First-principles data

## amorphous HfO2 with 6.7 OH per nm², reaction O-H* + HfCl4 → O-HfCl3* + HCl at a full inhibitor layer of acetylacetone (enol) (bound by Hacac + OH* → C5H7O2* + H2O; 3.3 per nm²), 1.19 nm² cell, gas at 10 Pa
transition-state theory on r²SCAN+rVV10 results
remark: not checked against measurements; from a constrained structure, not a true saddle; one patch of a glass that a learned potential made; the inhibitors move aside, over an unknown barrier; the top may be a constrained point on the way into the layer; with estimated vibrations
log10 of the net rate per site in s⁻¹ at 150 °C, ignoring competing reactions: -1.7
log10 of the net rate per site in s⁻¹ at 250 °C, ignoring competing reactions: -1.6
log10 of the net rate per site in s⁻¹ at 350 °C, ignoring competing reactions: -1.5

## amorphous SiO₂ with 4.1 OH/nm², reaction [C2H3O2]* + Mo(MeCp)(CO)2(NO) → [C2H3O2]Mo(MeCp)(CO)(NO)* + CO (Mo(MeCp)(CO)2(NO) = dicarbonyl(methylcyclopentadienyl)(nitrosyl)molybdenum) at a full inhibitor layer of acetic acid (bound by AcOH + OH* → C2H3O2* + H2O; 3.4 per nm²), less one molecule per cell,, supercell area 1.45 nm², p_gas = 10 Pa
transition-state theory on rev-vdW-DF2//r²SCAN+rVV10 results
remark: not checked against measurements; from a constrained structure, not a true saddle; one patch of a glass that a learned potential made; the separated products may be too high; the slab has a lower form; with estimated vibrations
log10 of the net rate per site in s⁻¹ at 150 °C, ignoring competing reactions: -13.4
log10 of the net rate per site in s⁻¹ at 250 °C, ignoring competing reactions: -11.2
log10 of the net rate per site in s⁻¹ at 350 °C, ignoring competing reactions: -9.6

## bare (100) face of TiN, reaction C2H5S* → C2H4 + SH* at a full inhibitor layer of diethyl disulfide (bound by Et2S2 → 2 C2H5S*; 2.8 per nm²), simulation cell cross-section 1.78 nm²
transition-state theory on r²SCAN+rVV10 results
remark: this method missed its lab check on layers' densities and losses; a lower path may exist; the loss may only thin the layer; with estimated vibrations
log10 of the net rate per site in s⁻¹ at 150 °C, ignoring competing reactions: -9.0
log10 of the net rate per site in s⁻¹ at 250 °C, ignoring competing reactions: -4.5
log10 of the net rate per site in s⁻¹ at 350 °C, ignoring competing reactions: -1.5
log10 of the net rate per site in s⁻¹ at 450 °C, ignoring competing reactions: 0.7